Computed values

## PbCoO₆At in P312, trigonal, (11-20)-oriented surface, t_film = 7.8 Å
PBEsol results
remark: doubtful: the cell isn't fully relaxed
highest spin magnetic moment among all atomic sites: 1.163 μ_B